hexagonal Zr2MoB6 (space group P6/mmm) was studied in PBEsol, where its density of states within about 0.2 eV of the Fermi level equals 0.434 states/eV per atom, its shear modulus (Hill average) equals 197.6 GPa, its Young's modulus (Hill average) equals 475.9 GPa, its elastic constant C11 equals 574.1 GPa, its elastic constant C12 equals 70.77 GPa and its elastic constant C13 equals 195.1 GPa.
hexagonal vanadium phosphide (VP) (space group P63/mmc) (starting from the wurtzite structure) was studied in PBEsol, where its density of states within about 0.2 eV of the Fermi level equals 0.788 states/eV per atom, its mean Fermi velocity equals 2.183 10⁵ m/s, its Drude plasma energy (mean over directions) equals 2.944 eV, its Drude plasma energy (in the basal plane) equals 2.131 eV, its Drude plasma energy (along c) equals 4.113 eV and its resistivity times mean free path, ρλ (mean over directions) equals 16.30 10⁻¹⁶ Ω m².